Computed values

With r²SCAN, we obtain for SrLaPt2In4 (space group Amm2) a compression modulus of 72 GPa.
With r²SCAN, we obtain for Ca2Os3B5 (space group C2) an elastic tensor component C11 of 239 GPa, an elastic tensor component C12 of 73.2 GPa, an elastic tensor component C13 of 103 GPa, an elastic tensor component C22 of 373 GPa, an elastic tensor component C23 of 116 GPa and an elastic tensor component C33 of 349 GPa.
Calculations on Ta3V2Ge3 (space group P63/mcm) with r²SCAN yield a ρ_calc of 11.7 g/cm3.
With HSE, we obtain for Bi2Ge2Se5 (space group P-3m1) a theoretical minimum direct energy gap of 0.79 eV, a theoretical energy gap including spin-orbit interaction of 0.38 eV and a theoretical SOC-corrected minimum direct gap of 0.38 eV.
With r²SCAN+U+rVV10, we obtain for MoOI2 (space group C2/m) a net spin moment of 0.00 Bohr magnetons per atom.
Calculations on C12H20F2GeN2O2 (space group C2/c) with r²SCAN+rVV10 yield an electron occupation of the 2p subshell per fluorine atom of 5.6 and an occupied F 2p band centre relative to the VBM of -2.84 eV.
Calculations on PaHBr2 (space group R3m) with r²SCAN+rVV10 yield an orbital-resolved DOS at EF for Pa 6d (eV⁻¹ per Pa atom) of 0.059, an orbital-resolved DOS at EF for Pa 5f (eV⁻¹ per Pa atom) of 0.12, an orbital-resolved DOS at EF for H 1s (eV⁻¹ per H atom) of 0.00 and an orbital-resolved DOS at EF for Br 4p (eV⁻¹ per Br atom) of 0.002.
Calculations on ZnGaF6 (space group R-3) with r²SCAN yield an elastic tensor component C15 of -1.3 GPa.